triclinic Hf₂O₁₂Si₃Zr in No. 1 was studied in SevenNet-0 (machine-learned potential), where its volume per atom equals 16.3 A^3/atom.

Within PBEsol, cobalt at a substitutional site in rhombohedral iron in No. 166 (11.1% Co doping, +4.5% biaxial strain in the (111) plane) is found to have a density of electronic states g(E) within roughly 0.4 eV on either side of the Fermi level of 0.830 states/eV per atom, a degree of spin polarisation around EF of 11.07 %, a total spin moment ms of the cell of 20.7 μ_B and a maximum local spin moment of 2.415 μ_B.

Within r²SCAN, the (112̄0) surface of trigonal magnesium cadmium zinc oxide (MgCdZnO₃) in No. 156 (t_film = 6.3 Å) is found to have a calculated smallest direct gap of 1.367 eV.

The (100) surface of ThCr2Si2-type As₂LaPd₂ (t_film = 8.5 Å) was studied in PBE (remark: doubtful), where its density of electronic states g(E) within roughly 0.2 eV on either side of the Fermi level equals 0.495 states/eV per atom.

monoclinic AlGa₂In₂N₆Sc in No. 8 was studied in PBE, where its polycrystalline longitudinal sound velocity equals 6.614 km/s, its transverse wave speed cT in a polycrystalline solid equals 3.502 km/s and its Debye temperature derived from elastic moduli equals 490.8 K.

Within r2SCAN+rVV10, a two-dimensional (2D) nanosheet of orthorhombic carbon in No. 69 (3-layer-thick film) is found to have a mean NN distance of 1.417 angstrom, a distance between the outermost atomic planes of 6.750 angstrom and a mean interlayer spacing ⟨d⟩ of 3.375 angstrom.

A magnesium substitutional on aluminum in B1 aluminum nitride (1-in-16 replacement) was studied in PBEsol, where its energy of substitution equals 2.16 eV.

Within r²SCAN, the (100) surface of monoclinic scandium aluminum nitride (Sc₄AlN₅) in No. 12 (t_film = 18.0 Å) (remark: doubtful: it includes the strain energy of another functional's geometry) is found to have a surface energy of 3.80 J m-2.

Within PBE, a two-dimensional (2D) nanosheet of GeSSe₅Sn₂ is found to have a calculated maximum gap around the Fermi energy of 0.557 eV and a calculated energy gap between occupied and unoccupied states of 0.557 eV.

Within PBE, rhombohedral Al₃Ba₃GeSi₂ in No. 155 is found to have a volume per atom of 28.2 A^3/atom.

In the lab, NaMnSb (P4/nmm) shows an ordered moment of 4.08 μB (PbFCl type, for Mn, extrapolated to 0 K). tetragonal sodium manganese antimonide (NaMnSb) in No. 129 was studied in PBEsol (remark: not the ground state), where its density of electronic states g(E) within roughly 0.2 eV on either side of the Fermi level equals 0.656 states/eV per atom, its degree of spin polarisation around EF equals -19.49 % and its maximum local spin moment equals 3.469 μ_B.

A phosphorus substitutional on sulfur in stannite copper cadmium tin sulfide in No. 121 (1-in-16 replacement) was studied in PBEsol (remark: doubtful: it includes the strain energy of another functional's geometry), where its energy of substitution equals 1.17 eV.

Within r2SCAN+rVV10, the (001) surface of tetragonal zirconium nitride (Zr₂N) in No. 136 (t_film = 8.2 Å) (remark: doubtful: it includes the strain energy of another functional's geometry) is found to have a surface energy of 2.61 J m-2.

A phosphorus substitutional on sulfur (next to 3 W) in trigonal S₂Se₂VW in No. 156 (1-in-8 replacement) was studied in PBEsol (remark: doubtful: it includes the strain energy of another functional's geometry), where its energy of substitution equals 1.80 eV.

Within r2SCAN+D3(BJ), an antimony substitutional on selenium (site 1 of 3) in trigonal Mo₂SSe₃ in No. 156 (1-in-12 replacement) is found to have an energy of substitution of 2.14 eV.

A titanium substitutional on hafnium in cubic Hf-Mo compound HfMo₂ in No. 227 (1-in-8 replacement) was studied in PBEsol, where its energy of substitution equals 0.55 eV.

rhombohedral lanthanum lutetium aluminum oxide (LaLuAl₂O₆) in No. 146 was studied in vdW-DF-C09, where its enthalpy of formation equals -3.58 eV per atom.

Within PBE, Ti3Be in Immm is found to have a volume per atom of 15.1 A^3/atom.

Within PBE, the (110) surface of tetragonal Ag-Cu-Zn compound AgCuZn₂ in No. 123 (t_film = 6.4 Å) is found to have a work function of 4.44 eV.

Neutral interstitial titanium in tetragonal hafnium zirconium titanium oxide (HfZr₂TiO₈) in No. 82 (simulation box of 24 atoms) was studied in HSEsol, where its calculated maximum gap around the Fermi energy equals 2.814 eV and its calculated energy gap between occupied and unoccupied states equals 0.893 eV.

In experiments on NbC (Fm-3m), a = 4.471 Å (NaCl type, powder, 301 K, X-ray diffraction) and the density is 7.85 g/cm³ (face-centred cubic, theoretical density). rock-salt NbC in Fm-3m was studied in PBE, where its unit cell dimension a equals 4.476 angstrom, its crystal density equals 7.770 g cm⁻³, its mean NN distance equals 2.238 angstrom and its minimum atomic pair distance r_min equals 2.238 angstrom.

A phosphorus substitutional on germanium (next to 4 Si) in trigonal Ge₂SiSn in No. 156 (1-in-16 replacement) was studied in LDA (remark: doubtful: the moment doesn't fit the electron count, so bands are partly filled on this k-mesh), where its calculated energy gap between occupied and unoccupied states equals 0.000 eV.

Hf3TiO8 in Immm was studied in PBE+U+D3(BJ), where its ΔE_mix vs. P42/mnm TiO₂ and P42/mnm HfO₂ equals 17.40 meV atom⁻¹.

Within PET-OMAD-S (machine-learned potential), a neutral Ga vacancy (next to 4 As) in Ga2AsSb in R3m (32-atom cell, from the pure elements) is found to have a defect formation enthalpy ΔHf of 2.77 eV.

Within HSE06, tetragonal lead tin telluride (PbSn₄Te₅) in No. 139 is found to have a calculated band gap of 0.41 eV.

Within PBE, Cd substituting for Ga in LuGaAl2O6 in R3 (1 in 4) is found to have an energy of substitution of 3.66 eV.

A neutral aluminum vacancy (next to 3 As and 1 P) in orthorhombic Al₂AsP in No. 31 (simulation box of 32 atoms) was studied in PBEsol+D3(BJ) (remark: doubtful: the moment doesn't fit the electron count, so bands are partly filled on this k-mesh), where its calculated maximum gap around the Fermi energy equals 0.829 eV and its calculated energy gap between occupied and unoccupied states equals 0.000 eV.

Experiment gives bulk SiO2 (quartz, P3121) a band gap of 9.0 eV (approximate). Within PBE, the (0001) surface of α-quartz SiO2 in P3221 (9.1 Å film) is found to have a calculated band gap of 3.79 eV.

Within PBEsol, the (100) surface of orthorhombic Br₂Cl₃Cs₃IRb₃ in No. 35 (t_film = 8.7 Å) is found to have a calculated smallest direct gap of 3.690 eV.

In experiments on bulk In3Sn (I4/mmm), the band gap is 0 eV (a metal, no gap). Within r2SCAN+D3(BJ)+SOC, the (010) surface of monoclinic In-Sn compound In₃Sn in No. 8 (t_film = 5.5 Å) is found to have a calculated band gap of 0.00 eV.

The (110) surface of MnPd2Li in Fm-3m (8.5 Å film) was studied in r²SCAN, where its magnetization M equals 1.19 Bohr magnetons per atom.

Within WC, the (0001) surface of hexagonal sodium antimonide (t_film = 4.7 Å) (remark: doubtful: it includes the strain energy of another functional's geometry) is found to have a surface energy of 0.29 J m-2.